compound, system, theory, remark, result
isolated Ba⁰–Pt⁰ atom pair, "lowest state found, E(AB) − E(A) − E(B)", scalar-relativistic r²SCAN, not checked against measurements, energy relative to the separated atoms at R = 0.4 Å 9085.8 eV; energy relative to the separated atoms at R = 0.45 Å 6347.7 eV; energy relative to the separated atoms at R = 0.5 Å 4589.1 eV; energy relative to the separated atoms at R = 0.6 Å 2546.4 eV; energy relative to the separated atoms at R = 0.7 Å 1465.0 eV; energy relative to the separated atoms at R = 0.8 Å 880.2 eV
isolated Cd⁰–Pt⁰ atom pair, "lowest state found, E(AB) − E(A) − E(B)", scalar-relativistic MP2, "not checked against measurements; lacks spin-orbit coupling, which matters here", energy relative to the separated atoms at R = 1.8 Å 6.363 eV; energy relative to the separated atoms at R = 2 Å 0.830 eV
an isolated pair of neutral Ar atoms, "lowest electronic state found, relative to the separate atoms", scalar-relativistic CCSD(T), the same calculation in r2SCAN missed its lab check on noble gases' repulsion below 80 eV, energy relative to the separated atoms at R = 2 Å 4.528 eV; energy relative to the separated atoms at R = 2.2 Å 2.281 eV; energy relative to the separated atoms at R = 2.4 Å 1.111 eV; energy relative to the separated atoms at R = 2.6 Å 0.519 eV; energy relative to the separated atoms at R = 2.8 Å 0.228 eV; energy relative to the separated atoms at R = 3 Å 0.090 eV
isolated Zn⁰–W⁰ atom pair, "lowest state found, E(AB) − E(A) − E(B)", scalar-relativistic CCSD(T), not checked against measurements, energy relative to the separated atoms at R = 0.35 Å 7797.7 eV; energy relative to the separated atoms at R = 0.8 Å 434.1 eV; energy relative to the separated atoms at R = 0.9 Å 259.5 eV
isolated Co⁰–Bi⁰ atom pair, "lowest state found, E(AB) − E(A) − E(B)", scalar-relativistic PBE0, not checked against measurements, energy relative to the separated atoms at R = 0.35 Å 7949.2 eV; energy relative to the separated atoms at R = 0.4 Å 5446.9 eV; energy relative to the separated atoms at R = 0.45 Å 3859.3 eV; energy relative to the separated atoms at R = 0.5 Å 2787.4 eV; energy relative to the separated atoms at R = 0.6 Å 1484.2 eV; energy relative to the separated atoms at R = 0.7 Å 830.6 eV
isolated As⁰–Zr⁰ atom pair, "lowest state found, E(AB) − E(A) − E(B)", scalar-relativistic Hartree-Fock, not checked against measurements, energy relative to the separated atoms at R = 1.3 Å 48.83 eV; energy relative to the separated atoms at R = 1.4 Å 32.64 eV; energy relative to the separated atoms at R = 1.5 Å 21.58 eV; energy relative to the separated atoms at R = 1.6 Å 14.16 eV; energy relative to the separated atoms at R = 1.8 Å 5.534 eV; energy relative to the separated atoms at R = 2 Å 1.509 eV
isolated Cr⁰–Mo⁰ atom pair, "lowest state found, E(AB) − E(A) − E(B)", scalar-relativistic PBE0, not checked against measurements, energy relative to the separated atoms at R = 1.2 Å 30.06 eV; energy relative to the separated atoms at R = 1.3 Å 15.91 eV; energy relative to the separated atoms at R = 1.4 Å 7.845 eV; energy relative to the separated atoms at R = 1.5 Å 3.561 eV; energy relative to the separated atoms at R = 1.6 Å 1.317 eV; energy relative to the separated atoms at R = 1.8 Å -0.425 eV
isolated Zn⁰–Pd⁰ atom pair, "lowest state found, E(AB) − E(A) − E(B)", scalar-relativistic r²SCAN, not checked against measurements, energy relative to the separated atoms at R = 1.3 Å 36.22 eV; energy relative to the separated atoms at R = 1.4 Å 22.06 eV; energy relative to the separated atoms at R = 1.5 Å 13.03 eV; energy relative to the separated atoms at R = 1.6 Å 7.298 eV; energy relative to the separated atoms at R = 1.8 Å 1.406 eV; energy relative to the separated atoms at R = 2 Å -0.778 eV
isolated Kr⁰–Bi⁰ atom pair, "lowest state found, E(AB) − E(A) − E(B)", scalar-relativistic Hartree-Fock, "not checked against measurements; lacks spin-orbit coupling, which matters here", energy relative to the separated atoms at R = 1.1 Å 189.3 eV; energy relative to the separated atoms at R = 1.2 Å 129.2 eV; energy relative to the separated atoms at R = 1.3 Å 89.97 eV; energy relative to the separated atoms at R = 1.4 Å 63.45 eV; energy relative to the separated atoms at R = 1.5 Å 45.12 eV; energy relative to the separated atoms at R = 1.6 Å 32.30 eV
an isolated pair of neutral Mg and Fe atoms, "lowest electronic state found, relative to the separate atoms", scalar-relativistic ωB97M-V, not checked against measurements, energy relative to the separated atoms at R = 0.45 Å 856.2 eV; energy relative to the separated atoms at R = 0.5 Å 627.1 eV; energy relative to the separated atoms at R = 0.6 Å 362.0 eV; energy relative to the separated atoms at R = 0.7 Å 225.4 eV; energy relative to the separated atoms at R = 0.8 Å 144.0 eV; energy relative to the separated atoms at R = 0.9 Å 90.82 eV
isolated Mo⁰–I⁰ atom pair, "lowest state found, E(AB) − E(A) − E(B)", scalar-relativistic r²SCAN, not checked against measurements, energy relative to the separated atoms at R = 1.4 Å 55.58 eV; energy relative to the separated atoms at R = 1.5 Å 36.86 eV; energy relative to the separated atoms at R = 1.6 Å 24.09 eV; energy relative to the separated atoms at R = 1.8 Å 9.067 eV; energy relative to the separated atoms at R = 2 Å 2.011 eV; energy relative to the separated atoms at R = 2.2 Å -1.187 eV
isolated C⁰–Na⁰ atom pair, "lowest state found, E(AB) − E(A) − E(B)", scalar-relativistic CCSD(T), not checked against measurements, energy relative to the separated atoms at R = 0.3 Å 741.0 eV; energy relative to the separated atoms at R = 0.35 Å 525.4 eV; energy relative to the separated atoms at R = 0.4 Å 376.3 eV; energy relative to the separated atoms at R = 0.45 Å 272.6 eV; energy relative to the separated atoms at R = 0.5 Å 199.9 eV; energy relative to the separated atoms at R = 0.6 Å 111.9 eV
isolated Fe⁰–Pt⁰ atom pair, "lowest state found, E(AB) − E(A) − E(B)", scalar-relativistic Hartree-Fock, "not checked against measurements; lacks spin-orbit coupling, which matters here", energy relative to the separated atoms at R = 1.6 Å 10.99 eV; energy relative to the separated atoms at R = 1.8 Å 4.111 eV; energy relative to the separated atoms at R = 2 Å 1.164 eV
an isolated pair of neutral Cu and Pb atoms, "lowest electronic state found, relative to the separate atoms", scalar-relativistic ωB97M-V, "not checked against measurements; lacks spin-orbit coupling, which matters here", energy relative to the separated atoms at R = 1 Å 199.4 eV; energy relative to the separated atoms at R = 1.1 Å 125.9 eV; energy relative to the separated atoms at R = 1.2 Å 79.15 eV; energy relative to the separated atoms at R = 1.3 Å 49.95 eV; energy relative to the separated atoms at R = 1.4 Å 31.55 eV; energy relative to the separated atoms at R = 1.5 Å 19.82 eV
isolated In⁰–Os⁰ atom pair, "lowest state found, E(AB) − E(A) − E(B)", scalar-relativistic LDA, "not checked against measurements; lacks spin-orbit coupling, which matters here", energy relative to the separated atoms at R = 1.1 Å 178.2 eV; energy relative to the separated atoms at R = 1.2 Å 114.5 eV; energy relative to the separated atoms at R = 1.3 Å 73.60 eV; energy relative to the separated atoms at R = 1.4 Å 47.20 eV; energy relative to the separated atoms at R = 1.5 Å 30.09 eV; energy relative to the separated atoms at R = 1.6 Å 18.77 eV
isolated Li⁰–Ca⁰ atom pair, "lowest state found, E(AB) − E(A) − E(B)", scalar-relativistic MP2, not checked against measurements, energy relative to the separated atoms at R = 2.2 Å 1.700 eV; energy relative to the separated atoms at R = 2.4 Å 1.007 eV; energy relative to the separated atoms at R = 2.6 Å 0.518 eV; energy relative to the separated atoms at R = 2.8 Å 0.215 eV; energy relative to the separated atoms at R = 3 Å 0.049 eV
isolated H⁰–P⁰ atom pair, "lowest state found, E(AB) − E(A) − E(B)", scalar-relativistic PBE0, not checked against measurements, energy relative to the separated atoms at R = 1.2 Å -2.444 eV
isolated Os⁰–Au⁰ atom pair, "lowest state found, E(AB) − E(A) − E(B)", scalar-relativistic r²SCAN, "not checked against measurements; lacks spin-orbit coupling, which matters here", energy relative to the separated atoms at R = 2 Å 0.466 eV; energy relative to the separated atoms at R = 2.2 Å -1.764 eV; energy relative to the separated atoms at R = 2.4 Å -2.369 eV
isolated Be⁰–Pb⁰ atom pair, "lowest state found, E(AB) − E(A) − E(B)", scalar-relativistic LDA, "not checked against measurements; lacks spin-orbit coupling, which matters here", energy relative to the separated atoms at R = 0.8 Å 123.3 eV; energy relative to the separated atoms at R = 0.9 Å 78.06 eV; energy relative to the separated atoms at R = 1 Å 50.56 eV; energy relative to the separated atoms at R = 1.1 Å 33.35 eV; energy relative to the separated atoms at R = 1.2 Å 22.22 eV; energy relative to the separated atoms at R = 1.3 Å 14.82 eV
isolated Cl⁰–Sr⁰ atom pair, "lowest state found, E(AB) − E(A) − E(B)", scalar-relativistic r²SCAN, not checked against measurements, energy relative to the separated atoms at R = 0.2 Å 11750.6 eV; energy relative to the separated atoms at R = 0.25 Å 7190.9 eV; energy relative to the separated atoms at R = 0.3 Å 4694.8 eV; energy relative to the separated atoms at R = 0.35 Å 3249.4 eV; energy relative to the separated atoms at R = 0.4 Å 2348.3 eV; energy relative to the separated atoms at R = 0.45 Å 1701.5 eV
an isolated pair of neutral C and Ca atoms, "lowest electronic state found, relative to the separate atoms", scalar-relativistic LDA, not checked against measurements, energy relative to the separated atoms at R = 1.4 Å 1.206 eV; energy relative to the separated atoms at R = 1.5 Å -0.062 eV; energy relative to the separated atoms at R = 1.6 Å -0.864 eV; energy relative to the separated atoms at R = 1.8 Å -2.060 eV; energy relative to the separated atoms at R = 2 Å -2.721 eV
isolated Ru⁰–Te⁰ atom pair, "lowest state found, E(AB) − E(A) − E(B)", scalar-relativistic LDA, not checked against measurements, energy relative to the separated atoms at R = 0.8 Å 630.5 eV; energy relative to the separated atoms at R = 0.9 Å 396.3 eV; energy relative to the separated atoms at R = 1 Å 255.4 eV; energy relative to the separated atoms at R = 1.1 Å 165.8 eV; energy relative to the separated atoms at R = 1.2 Å 106.6 eV; energy relative to the separated atoms at R = 1.3 Å 68.15 eV
isolated Ru⁰–Rh⁰ atom pair, "lowest state found, E(AB) − E(A) − E(B)", scalar-relativistic CCSD(T), not checked against measurements, energy relative to the separated atoms at R = 1.5 Å 11.37 eV; energy relative to the separated atoms at R = 1.6 Å 5.443 eV
isolated K⁰–Fe⁰ atom pair, "lowest state found, E(AB) − E(A) − E(B)", scalar-relativistic LDA, not checked against measurements, energy relative to the separated atoms at R = 0.2 Å 9349.3 eV; energy relative to the separated atoms at R = 0.25 Å 5832.3 eV; energy relative to the separated atoms at R = 0.3 Å 3782.8 eV; energy relative to the separated atoms at R = 0.35 Å 2530.8 eV; energy relative to the separated atoms at R = 0.4 Å 1757.2 eV; energy relative to the separated atoms at R = 0.45 Å 1267.1 eV
isolated Ag⁰–Pb⁰ atom pair, "lowest state found, E(AB) − E(A) − E(B)", scalar-relativistic ωB97M-V, not checked against measurements, energy relative to the separated atoms at R = 0.4 Å 8494.4 eV; energy relative to the separated atoms at R = 0.45 Å 5939.6 eV; energy relative to the separated atoms at R = 0.5 Å 4296.3 eV; energy relative to the separated atoms at R = 0.6 Å 2412.1 eV; energy relative to the separated atoms at R = 0.7 Å 1399.2 eV; energy relative to the separated atoms at R = 0.8 Å 832.7 eV
isolated Mo⁰–Pt⁰ atom pair, "lowest state found, E(AB) − E(A) − E(B)", scalar-relativistic ωB97M-V, "not checked against measurements; lacks spin-orbit coupling, which matters here", energy relative to the separated atoms at R = 1.1 Å 149.2 eV; energy relative to the separated atoms at R = 1.2 Å 91.50 eV; energy relative to the separated atoms at R = 1.3 Å 55.80 eV; energy relative to the separated atoms at R = 1.4 Å 33.31 eV; energy relative to the separated atoms at R = 1.5 Å 19.37 eV; energy relative to the separated atoms at R = 1.6 Å 10.78 eV
isolated Ar⁰–La⁰ atom pair, "lowest state found, E(AB) − E(A) − E(B)", scalar-relativistic CCSD(T), not checked against measurements, energy relative to the separated atoms at R = 0.4 Å 3200.3 eV; energy relative to the separated atoms at R = 0.45 Å 2334.8 eV; energy relative to the separated atoms at R = 0.5 Å 1743.6 eV; energy relative to the separated atoms at R = 0.6 Å 996.1 eV; energy relative to the separated atoms at R = 0.7 Å 604.3 eV; energy relative to the separated atoms at R = 0.8 Å 391.7 eV
an isolated pair of neutral Cr and Zn atoms, "lowest electronic state found, relative to the separate atoms", scalar-relativistic MP2, not checked against measurements, energy relative to the separated atoms at R = 2.2 Å 0.321 eV; energy relative to the separated atoms at R = 2.4 Å -0.068 eV
isolated Li⁰–Xe⁰ atom pair, "lowest state found, E(AB) − E(A) − E(B)", scalar-relativistic ωB97M-V, not checked against measurements, energy relative to the separated atoms at R = 1.4 Å 12.82 eV; energy relative to the separated atoms at R = 1.5 Å 9.196 eV; energy relative to the separated atoms at R = 1.6 Å 6.571 eV; energy relative to the separated atoms at R = 1.8 Å 3.342 eV; energy relative to the separated atoms at R = 2 Å 1.724 eV; energy relative to the separated atoms at R = 2.2 Å 0.927 eV
isolated Co⁰–Ta⁰ atom pair, "lowest state found, E(AB) − E(A) − E(B)", scalar-relativistic r²SCAN, not checked against measurements, energy relative to the separated atoms at R = 0.7 Å 687.6 eV; energy relative to the separated atoms at R = 0.8 Å 378.3 eV; energy relative to the separated atoms at R = 0.9 Å 214.5 eV
isolated C⁰–Cr⁰ atom pair, "lowest state found, E(AB) − E(A) − E(B)", scalar-relativistic ωB97M-V, not checked against measurements, energy relative to the separated atoms at R = 0.35 Å 870.8 eV; energy relative to the separated atoms at R = 0.4 Å 626.6 eV; energy relative to the separated atoms at R = 0.45 Å 462.6 eV; energy relative to the separated atoms at R = 0.5 Å 343.5 eV; energy relative to the separated atoms at R = 0.6 Å 186.5 eV; energy relative to the separated atoms at R = 0.7 Å 101.6 eV
isolated Ti⁰–Rb⁰ atom pair, "lowest state found, E(AB) − E(A) − E(B)", scalar-relativistic r²SCAN, not checked against measurements, energy relative to the separated atoms at R = 0.6 Å 812.2 eV; energy relative to the separated atoms at R = 0.7 Å 501.5 eV; energy relative to the separated atoms at R = 0.8 Å 317.2 eV; energy relative to the separated atoms at R = 0.9 Å 202.0 eV